Calculated properties

DD-r2SCAN predicts that an In-vacancy complex in C in Fd-3m (at the global minimum of its migration energy profile) (remark: the same calculation in r2SCAN missed its lab check) has a relaxation volume in charge state +1 with the Fermi level at the valence band maximum of 9.1 Å³ and a defect relaxation volume in charge state +1 at EF = E_CBM of 9.9 Å³.